Computed values

r2SCAN meta-GGA predicts that vacancy-mediated migration of Na in W2C in P-31m, #162 (occupying the W lattice site, associated with a missing W atom) (remark: not checked against measurements; activation energies built on it missed their lab check) has an E_m (3D) of 3.58 eV and an energy of the highest solute–vacancy exchange transition state above the lowest-energy solute–vacancy pair of 3.43 eV.

RPBE predicts that diffusion of the N self-interstitial along the (10-13) twin boundary in WC-type TaN (remark: not checked against measurements) has a migration barrier along [1-210] of 1.13 eV, a migration barrier along [30-3-2] of 4.09 eV, a lowest-direction migration energy relative to bulk of -1.29 eV and a migration barrier in the easiest direction minus the bulk's, plus the segregation energy of -5.38 eV.

optB86b-vdW on r2SCAN geometries gives vacancy-mediated migration of Mn in RhAl in Pm-3m, #221 (occupying the Rh lattice site, associated with a missing Rh atom) (remark: not checked against measurements; an upper bound; activation energies built on it missed their lab check) an E_m (3D) of 3.16 eV and an energy of the highest solute–vacancy exchange transition state above the lowest-energy solute–vacancy pair of 3.09 eV.

RPBE on r2SCAN geometries predicts that vacancy-mediated migration of K in Ni2Al3 in P-3m1, #164 (occupying the Ni lattice site, associated with a missing Ni atom) (remark: not checked against measurements; an upper bound; activation energies built on it missed their lab check) has an in-plane migration barrier, (001) plane of 3.00 eV, an upper limit on the migration energy for diffusion in all three dimensions of 3.55 eV and an energy of the highest solute–vacancy exchange transition state above the lowest-energy solute–vacancy pair of 2.42 eV.

DFT (PBEsol) predicts that diffusion of the pair of substitutional Sb and a vacancy on Si sites along the (101) twin boundary in MnP-type NiSi (remark: not checked against measurements) has a migration barrier along [010] of 1.46 eV, a migration barrier along [-101] of 1.49 eV, a lowest-direction migration energy relative to bulk of -0.12 eV and a migration barrier in the easiest direction minus the bulk's, plus the segregation energy of -0.45 eV.

RPBE+D4 gives diffusion of the Co vacancy along the coincidence interface of B20 CoSi(001) with two sheets of graphene (matched at 4:15 surface cells, rotated by 15°, graphene strained by 0.8% and -3%) (remark: the same calculation in r2SCAN missed its lab check; an idealized interface; not relaxed in its magnetic state; its electronic state is unsure; its dispersion energy is unsure; the interface was relaxed in a higher electronic state) a migration barrier along [100] of 2.09 eV.

PBEsol on r2SCAN geometries gives Ni migration by the vacancy mechanism in ZrC in Fm-3m (on Zr's site, paired with a vacancy of Zr) (remark: not checked against measurements; a lower path may be missing; activation energies built on it missed their lab check) an E_m (3D) of 4.67 eV and an energy of the highest solute–vacancy exchange transition state above the lowest-energy solute–vacancy pair of 3.77 eV.

r2SCAN meta-GGA gives diffusion of the pair of substitutional S and a vacancy on Si sites along the coincidence interface of tetragonal MoSi2(110) with Si-terminated 3C-SiC(111) (coincidence-site match of 4:9 surface cells, θ = 0.1°, SiC strain -2%, -2.3%) (remark: this method missed its lab check; an idealized interface) a migration barrier along [-111] of 2.68 eV, an in-plane diffusion barrier normal to [-111] of 2.68 eV, a lowest-direction migration energy relative to bulk of 1.53 eV and a migration barrier in the easiest direction minus the bulk's, plus the segregation energy of -0.59 eV.

r2SCAN meta-GGA gives vacancy-mediated migration of La in Ru2Al3 in I4/mmm, #139 (occupying the Ru lattice site, associated with a missing Ru atom) (remark: not checked against measurements; activation energies built on it missed their lab check) an in-plane migration barrier, (001) plane of 4.13 eV, an upper limit on the migration energy for diffusion in all three dimensions of 8.35 eV and an energy of the highest solute–vacancy exchange transition state above the lowest-energy solute–vacancy pair of 4.13 eV.

RPBE on r2SCAN geometries predicts that vacancy-mediated migration of Ca in CoSi2 in Fm-3m, #225 (occupying the Si lattice site, associated with a missing Si atom) (remark: not checked against measurements; an upper bound; activation energies built on it missed their lab check) has an E_m (3D) of 3.05 eV.

RPBE on r2SCAN geometries predicts that vacancy-mediated migration of Si in NbC in Fm-3m, #225 (occupying the Nb lattice site, associated with a missing Nb atom) (remark: not checked against measurements; the ideal crystal is unstable in this method; activation energies built on it missed their lab check) has an E_m (3D) of 3.69 eV and an energy of the highest solute–vacancy exchange transition state above the lowest-energy solute–vacancy pair of 1.23 eV.

rev-vdW-DF2 gives diffusion of the interstitial O in bulk C54 TiSi2 (remark: the same calculation in r2SCAN missed its lab check) an E_m of 0.37 eV.

RPBE gives diffusion of the pair of substitutional P and a vacancy on Al sites along the Σ5 (310)[001] symmetric tilt grain boundary in CsCl-type IrAl (remark: not checked against measurements; a path might leave an antisite behind) a migration barrier along [1-30] of 3.87 eV, a lowest-direction migration energy relative to bulk of -0.91 eV and a migration barrier in the easiest direction minus the bulk's, plus the segregation energy of -2.41 eV.

RPBE on r2SCAN geometries gives Sn migration by the interstitial mechanism in V2N in P-31m (remark: not checked against measurements) an in-plane migration barrier, (001) plane of 2.18 eV, an upper limit on the migration energy for diffusion in all three dimensions of 3.07 eV and a dissolution energy of Sn at the rate-limiting saddle point (reference: bulk tin) of 9.33 eV.

r2SCAN meta-GGA gives Cd migration by the vacancy mechanism in Al3Sc in Pm-3m (on Al's site, paired with a vacancy of Al) (remark: not checked against measurements; activation energies built on it missed their lab check) an E_m (3D) of 1.08 eV and an energy of the highest solute–vacancy exchange transition state above the lowest-energy solute–vacancy pair of 0.85 eV.

RPBE gives diffusion of the pair of substitutional B and a vacancy on Si sites along the coincidence interface of C54 TiSi2(001) with Si-terminated 3C-SiC(111) (supercell of 3:7 surface unit cells, 10.7° in-plane rotation, 1.6% and 1% strain applied to SiC, indexed with a < b < c) (remark: the same calculation in r2SCAN missed its lab check; an idealized interface) a migration barrier along [110] of 1.72 eV, an in-plane diffusion barrier normal to [110] of 1.72 eV, a lowest-direction migration energy relative to bulk of 0.85 eV and a migration barrier in the easiest direction minus the bulk's, plus the segregation energy of -1.81 eV.

PBEsol on r2SCAN geometries gives vacancy-mediated migration of Ti in RhSi in Pnma, #62 (substitutional on the Rh site, paired with a Rh vacancy, b < a < c setting) (remark: not checked against measurements; an upper bound; activation energies built on it missed their lab check) a migration energy along [010] of 3.05 eV, an upper bound on the migration barrier within the (001) plane of 3.05 eV, an upper limit on the migration energy for diffusion in all three dimensions of 3.26 eV and an energy of the highest solute–vacancy exchange transition state above the lowest-energy solute–vacancy pair of 3.19 eV.

RPBE on r2SCAN geometries gives interstitial Li (Li_i) diffusion in Ti3SiC2 in P63/mmc, #194 (remark: not checked against measurements) an in-plane migration barrier, (001) plane of 0.30 eV, an upper limit on the migration energy for diffusion in all three dimensions of 4.14 eV and a dissolution energy of Li at the rate-limiting saddle point (reference: bulk lithium) of 1.58 eV.

r2SCAN meta-GGA gives interstitial Mg (Mg_i) diffusion in Nb4N3 in I4/mmm, #139 (remark: not checked against measurements) an in-plane migration barrier, (001) plane of 2.31 eV, an E_m (3D) of 2.96 eV and a dissolution energy of Mg at the rate-limiting saddle point (reference: bulk magnesium) of 9.12 eV.

optB86b-vdW on r2SCAN geometries gives interstitial Rh (Rh_i) diffusion in TiB2 in P6/mmm, #191 (remark: not checked against measurements) an in-plane migration barrier, (001) plane of 0.73 eV, an E_m (3D) of 2.19 eV, an energy of the true interstitial relative to the lowest-energy configuration, in which it occupies a host site of 0.41 eV and an E_m for the direct interstitial mechanism, solute never residing on a host site of 0.32 eV.

r2SCAN meta-GGA gives diffusion of the pair of substitutional S and a vacancy on Al sites in bulk θ-CuAl2 (remark: this method missed its lab check) an E_m of 0.90 eV.

r2SCAN meta-GGA gives Si migration by the vacancy mechanism in TiTaN2 in I41/amd (an ordered alloy, on N's site, paired with a vacancy of N) (remark: not checked against measurements; activation energies built on it missed their lab check) an in-plane migration barrier, (001) plane of 2.62 eV, an upper limit on the migration energy for diffusion in all three dimensions of 2.65 eV and an energy of the highest solute–vacancy exchange transition state above the lowest-energy solute–vacancy pair of 2.56 eV.

RPBE on r2SCAN geometries predicts that vacancy-mediated migration of Y in Ta in Im-3m, #229 (occupying the Ta lattice site, associated with a missing Ta atom) (remark: not checked against measurements) has an E_m (3D) of 0.94 eV and an energy of the highest solute–vacancy exchange transition state above the lowest-energy solute–vacancy pair of 0.19 eV.

r2SCAN meta-GGA predicts that Ca migration by the vacancy mechanism in BN in F-43m (path: the lowest for long-range travel, on B's site, paired with a vacancy of B, charge -4) (remark: not checked against measurements) has a migration energy of 4.03 eV, an activation volume for migration (positive when the barrier increases with pressure) of 0.3 Å³, a minimum ∂E_m/∂ε_biax over orientations, (001) plane, tensile strain positive of -135 meV/%, a biaxial strain sensitivity of the activation energy for migration, (001) plane, tension positive, signed maximum over orientations of 208 meV/%, a min. dE_m/dε over orientations (uniaxial stress ∥ [110], tensile ε > 0) of -235 meV/% and an upper limit over orientations of the slope of hopping barrier versus tensile strain, uniaxial loading along [110] of 210 meV/%.

RPBE on r2SCAN geometries gives Cu migration by the interstitial mechanism in TiSi in Pnma (axes b < c < a) (remark: not checked against measurements) a migration energy along [010] of 2.01 eV, an E_m (3D) of 2.35 eV and a dissolution energy of Cu at the rate-limiting saddle point (reference: bulk copper) of 4.58 eV.

DFT (PBEsol) gives diffusion of the pair of substitutional Zr and a vacancy on Ru sites along the Σ3 (112)[1-10] symmetric tilt grain boundary in CsCl-type RuAl (remark: not checked against measurements; a path might leave an antisite behind) a migration barrier along [1-10] of 2.77 eV, a migration barrier along [11-1] of 3.96 eV, a lowest-direction migration energy relative to bulk of 0.23 eV and a migration barrier in the easiest direction minus the bulk's, plus the segregation energy of -0.98 eV.

RPBE on r2SCAN geometries gives Ni migration by the vacancy mechanism in Au in Fm-3m (on Au's site, paired with a vacancy of Au) (remark: not checked against measurements) an E_m (3D) of 0.76 eV, an energy of the highest solute–vacancy exchange transition state above the lowest-energy solute–vacancy pair of 0.76 eV and a solute–vacancy binding energy (positive = attractive) of 0.03 eV.

r2SCAN meta-GGA predicts that an adsorbed tungsten atom on the Si/W-terminated (103) facet of WSi2 in the C11b structure (bulk-truncated surface) (remark: this method missed its lab check on pure metals' adatoms; its lowest form is W on Si's site plus Si adatom; a lower path may exist; may not be converged with the cell's size; this ideal face wouldn't be stable in equilibrium) has a migration energy E_m for motion across [010] of 1.73 eV, an E_f + E_m, diffusion ⊥ [010], stoichiometric, 300 °C of 3.53 eV and an energy of the saddle point for diffusion perpendicular to [010] with respect to the unreconstructed defect of 1.36 eV.

optB86b-vdW on r2SCAN geometries predicts that interstitial Pd (Pd_i) diffusion in MoN in Pnma, #62 (b < c < a) (remark: not checked against measurements; the perfect host can distort, which makes this less sure) has a migration energy along [010] of 2.40 eV, an E_m (3D) of 2.69 eV, a dissolution energy of Pd at the rate-limiting saddle point (reference: bulk palladium) of 9.99 eV, an energy of the true interstitial relative to the lowest-energy configuration, in which it occupies a host site of 1.09 eV and an E_m for the direct interstitial mechanism, solute never residing on a host site of 1.89 eV.

optB86b-vdW on r2SCAN geometries predicts that vacancy-mediated migration of Cu in PtAl2 in Fm-3m, #225 (occupying the Al lattice site, associated with a missing Al atom) (remark: not checked against measurements; activation energies built on it missed their lab check) has an E_m (3D) of 0.85 eV and an energy of the highest solute–vacancy exchange transition state above the lowest-energy solute–vacancy pair of 0.64 eV.

r2SCAN meta-GGA gives diffusion of the interstitial C along the coincidence interface of RuAl(110) with Ta-terminated WC-type TaN(0001) (coincidence-site match of 6:10 surface cells, θ = 24.7°, TaN strain 1.6%, -0.5%) (remark: this method missed its lab check; an idealized interface) a migration barrier along [001] of 1.87 eV, a migration barrier along [1-10] of 1.87 eV, a lowest-direction migration energy relative to bulk of 0.15 eV and a migration barrier in the easiest direction minus the bulk's, plus the segregation energy of -1.11 eV.

r2SCAN meta-GGA gives Pt migration by the vacancy mechanism in HfB2 in P6/mmm (on Hf's site, paired with a vacancy of Hf) (remark: not checked against measurements; an upper bound; activation energies built on it missed their lab check) an in-plane migration barrier, (001) plane of 4.85 eV, an upper limit on the migration energy for diffusion in all three dimensions of 8.56 eV and an energy of the highest solute–vacancy exchange transition state above the lowest-energy solute–vacancy pair of 1.04 eV.